Computed values

Crystal; Space group; System; Theory; Calculated smallest direct gap [eV]; Energy relative to the unstrained cell [meV/atom]; Mean in-plane stress, positive in tension [GPa]
MgAg2SnSe4 (magnesium silver tin selenide); I-42m, no. 121; (110) biaxial strain, ε = +0.75%; hybrid DFT (HSE06); 1.048; 0.694; 0.551